{"formula": "NbO5V", "sg": "#129", "xc": "DD-RSH-CAM", "computed band gap [eV]": 4.21}
{"formula": "AlCoIrNi", "sg": "#47", "xc": "PBEsol+DMFT", "computed band gap [eV]": 0.00}